First-principles data

SrHg (Pm-3m) by DFT-r2SCAN -> interband part of Im ε(ω) at a photon energy of 3 eV 3.4, interband part of Im ε(ω) at a photon energy of 5 eV 5.9
Ni3AgSi6 (R-3m) by DFT-r2SCAN -> interband part of Im ε(ω) at a photon energy of 3 eV 16, interband part of Im ε(ω) at a photon energy of 5 eV 9.7